Calculated properties

compound, space group, system, method, remark, result
TiMo2Ge6, C222, "neutral Mo vacancy (V_Mo), 36-atom cell", r2SCAN+SOC, -, density of electronic states g(E) within roughly 0.4 eV on either side of the Fermi level 0.385 states/eV per atom
Rh6PtGa, C2/m, -, vdW-DF2, -, density of electronic states g(E) within roughly 0.4 eV on either side of the Fermi level 1.237 states/eV per atom
YAg8Al4, C2/m, "Ag-site Li (Li_Ag) (12-fold site), 1 in 16", r²SCAN, -, density of electronic states g(E) within roughly 0.4 eV on either side of the Fermi level 0.318 states/eV per atom
Hf3Sc3Rh4In6, Amm2, -, r²SCAN, -, density of electronic states g(E) within roughly 0.4 eV on either side of the Fermi level 0.523 states/eV per atom
PtCo7Si3Ge, Pm, "neutral Si vacancy (V_Si) (site 2 of 3), 24-atom cell", r²SCAN, -, density of electronic states g(E) within roughly 0.4 eV on either side of the Fermi level 0.555 states/eV per atom; spin polarisation in the vicinity of the Fermi level -39.73 %; total magnetic moment per cell 16.54 μB; maximum local spin moment 1.748 μB
Ca2AgGa3Al4, C222, "Ga-site Hg (Hg_Ga) (4-fold site), 1 in 9", LDA, -, density of electronic states g(E) within roughly 0.4 eV on either side of the Fermi level 0.306 states/eV per atom
La5P4Sb, C2/m, "neutral La vacancy (V_La) (next to 6 P), 30-atom cell", r²SCAN, -, density of electronic states g(E) within roughly 0.4 eV on either side of the Fermi level 0.535 states/eV per atom
SrCaCoMoO6, I-4, -, GGA-PBEsol, -, density of electronic states g(E) within roughly 0.4 eV on either side of the Fermi level 0.354 states/eV per atom; maximum local spin moment 2.556 μB
CaMg2Pt9, R-3m, "neutral Pt vacancy (V_Pt) (12-fold site), 36-atom cell", GGA-PBEsol, doubtful: it relaxed to a cell whose proportions differ from the given one's by over 8%, density of electronic states g(E) within roughly 0.4 eV on either side of the Fermi level 0.605 states/eV per atom
ZrNi12, C2/m, "Ni-site Cu (Cu_Ni) (12-fold site), 1 in 24", GGA-PBEsol, doubtful: it relaxed to a cell whose proportions differ from the given one's by over 8%, density of electronic states g(E) within roughly 0.4 eV on either side of the Fermi level 1.506 states/eV per atom; spin polarisation in the vicinity of the Fermi level -37.22 %; total magnetic moment per cell 8.07 μB; maximum local spin moment 0.456 μB
NbVInC, P-3m1, -, GGA-PBEsol, -, density of electronic states g(E) within roughly 0.4 eV on either side of the Fermi level 0.584 states/eV per atom
MoAl5, P6_322, "Al-site Li (Li_Al) (site 2 of 3), 10% Li", WC, -, density of electronic states g(E) within roughly 0.4 eV on either side of the Fermi level 0.508 states/eV per atom
HfZrVTe4Se2, P1, -, r2SCAN+D3(BJ), -, density of electronic states g(E) within roughly 0.4 eV on either side of the Fermi level 0.435 states/eV per atom; spin polarisation in the vicinity of the Fermi level 53.10 %; maximum local spin moment 1.821 μB; mixing enthalpy with respect to R3 HfZrVTe6 and R3 HfZrVSe6 8.602 meV per atom
CaCu2Si, P6_3/mmc, -, GGA-PBEsol, doubtful, density of electronic states g(E) within roughly 0.4 eV on either side of the Fermi level 0.344 states/eV per atom
Ca2Cu4GeAs3, C222, "As-site Pb (Pb_As) (4-fold site), 1 in 9", HISS, -, density of electronic states g(E) within roughly 0.4 eV on either side of the Fermi level 0.188 states/eV per atom
Ca2Ni3AlSi4, P-4m2, "neutral Ni vacancy (V_Ni) (5-fold site), 30-atom cell", HISS, -, density of electronic states g(E) within roughly 0.4 eV on either side of the Fermi level 0.290 states/eV per atom